Calculated properties

PBEsol ΔSCF on r2SCAN+rVV10 geometries run on clean Ge(100)-p(2×2) with buckled dimers, surface Ge atom (bonded to 3 Ge, and to Cl of the adsorbate; 0.6 Å below the adsorbate-free surface's top heavy atom; one of 4 alike) beside intact adsorbed MoOCl4, coverage 0.78 per nm² (remark: its lab check passed, but had no case like this; a 3p hole stands in for the 3d one; at best metastable, as a reacted form is lower) finished: BE(Ge 3d5/2) relative to E_vac of the surface prior to adsorption (single-line experimental calibration) = 34.23 eV, ΔBE(Ge 3d5/2) vs. the substrate peak = 0.41 eV